Formula	Symmetry	Case	Functional	Remark	Result
AuBa2Te2F2	No. 115	neutral F monovacancy (VF) (site 2 of 2), 28-atom cell	HSE12	-	mean density of states in a window of roughly ±0.4 eV centred on EF 0.338 states/eV per atom
Al3RhRu2	No. 123	-	PBEsol	-	mean density of states in a window of roughly ±0.4 eV centred on EF 0.573 states/eV per atom
Bi3Ga3Sc10	No. 189	neutral Bi-on-Ga antisite defect (BiGa), 32-atom cell	r2SCAN+SOC	-	mean density of states in a window of roughly ±0.4 eV centred on EF 0.711 states/eV per atom
Ca3TlN	Pm-3m	neutral Ca-on-Tl antisite, 40-atom cell	HSE03	doubtful	mean density of states in a window of roughly ±0.4 eV centred on EF 0.503 states/eV per atom
NbSe2	P63/mmc	Re substituting for Nb (site 1 of 2), 1 in 12	optPBE-vdW	doubtful: a reported test of magnetic order or of stability may not show what is said of it	mean density of states in a window of roughly ±0.4 eV centred on EF 0.591 states/eV per atom
W2Mo5C7	P-6m2	Ta substituting for Mo (site 1 of 3), 20% Ta	HSE12s	-	mean density of states in a window of roughly ±0.4 eV centred on EF 0.208 states/eV per atom
Zr2HfAl4C6	No. 166	-	HSEsol	-	mean density of states in a window of roughly ±0.4 eV centred on EF 0.118 states/eV per atom
Ti6Ni7Al16	Fm-3m	Co substituting for Ni (site 1 of 2), 1 in 7	HSE06	-	mean density of states in a window of roughly ±0.4 eV centred on EF 0.255 states/eV per atom
CoTiGe	No. 157	-	AM05	-	mean density of states in a window of roughly ±0.4 eV centred on EF 0.801 states/eV per atom; maximum spin magnetic moment on a single atom 0.002 Bohr magnetons
Sc2ZnAl3	R-3m	-	LDA	-	mean density of states in a window of roughly ±0.4 eV centred on EF 0.702 states/eV per atom
Rh3Ir5	No. 65	neutral Ir monovacancy (VIr) (site 3 of 3), 32-atom cell	v2-sregTM	-	mean density of states in a window of roughly ±0.4 eV centred on EF 1.097 states/eV per atom
NbZr2Hf2S10	No. 164	-	r2SCAN+SOC	-	mean density of states in a window of roughly ±0.4 eV centred on EF 0.188 states/eV per atom
CaSb3	No. 12	-	LDA	-	mean density of states in a window of roughly ±0.4 eV centred on EF 0.239 states/eV per atom
RhYMg	No. 157	-	optB86b-vdW	-	mean density of states in a window of roughly ±0.4 eV centred on EF 0.555 states/eV per atom
SnPd5Y	No. 123	-	HSE06	-	mean density of states in a window of roughly ±0.4 eV centred on EF 0.166 states/eV per atom; Voigt–Reuss–Hill shear modulus 48.37 GPa; E_VRH 129.2 GPa; C11 171.5 GPa; C12 105.5 GPa; C13 111.7 GPa
super-Cmcm indium monoantimonide	-	Se-for-In substitution (SeIn) (site 1 of 2), 1 in 12	PBEsol	-	mean density of states in a window of roughly ±0.4 eV centred on EF 0.417 states/eV per atom
CaGa2Sn	Pnma	-	HSE06	-	mean density of states in a window of roughly ±0.4 eV centred on EF 0.196 states/eV per atom
Pd5Si	Cmcm	neutral Pd vacancy (next to 12 Pd), 36-atom cell	TM	-	mean density of states in a window of roughly ±0.4 eV centred on EF 0.698 states/eV per atom
AuCu4Sn	F-43m	-	r2SCAN	-	mean density of states in a window of roughly ±0.4 eV centred on EF 0.360 states/eV per atom
BaPd2Sb2	P4/nmm	Bi substituting for Sb (4-fold site), 1 in 12	optB88-vdW	-	mean density of states in a window of roughly ±0.4 eV centred on EF 0.517 states/eV per atom
Pt2Al3	P-3m1	Si substituting for Pt, 1 in 18	HSE06	-	mean density of states in a window of roughly ±0.4 eV centred on EF 0.140 states/eV per atom
Sc2V2GeSi	P4mm	Sb substituting for Ge, 1 in 4	LDA	-	mean density of states in a window of roughly ±0.4 eV centred on EF 0.880 states/eV per atom; M_tot per cell 0.000 Bohr magnetons; maximum spin magnetic moment on a single atom 0.000 Bohr magnetons
BiInTi4N2	No. 187	-	HSE06	-	mean density of states in a window of roughly ±0.4 eV centred on EF 0.469 states/eV per atom
A15 Ta3Au	Pm-3n	Hf substituting for Ta, 1 in 24	optB88-vdW	doubtful: the average over energy may be far from the value at the Fermi level itself, and can even change the other way	mean density of states in a window of roughly ±0.4 eV centred on EF 1.094 states/eV per atom